Computed values

We ran MS2 on Cd2 I3 P3 Si2 (Cm) and found that its DOS near E_F (about ±0.2 eV) is 0.158 states/eV per atom. We ran DFT-LDA on As4 Au1 Co1 (C2/m) and found that its DOS near E_F (about ±0.2 eV) is 0.542 states/eV per atom. When Al2 Ta1 (Cmmm) is calculated with RPBE, the DOS near E_F (about ±0.2 eV) is 0.462 states/eV per atom. We ran revPBE+D3(BJ) on B1 In2 Sb3 (P-3m1) and found that its DOS near E_F (about ±0.2 eV) is 0.441 states/eV per atom. We ran rev-vdW-DF2 on a two-dimensional structure of Mo3 Se1 Ta1 Te7 and found that its DOS near E_F (about ±0.2 eV) is 0.335 states/eV per atom. When As1 Ga1 La2 Pt2 (Imm2) is calculated with DFT-LDA, the DOS near E_F (about ±0.2 eV) is 0.487 states/eV per atom. When Hf2TiCN2 (Imm2) is calculated with PW91, the DOS near E_F (about ±0.2 eV) is 0.322 states/eV per atom. When ordered Sn₀.₅Ge₀.₂₅Si₀.₂₅ (P3m1) (+3% uniaxial strain along [0001], other dimensions held) is calculated with LAK, the DOS near E_F (about ±0.2 eV) is 0.207 states/eV per atom.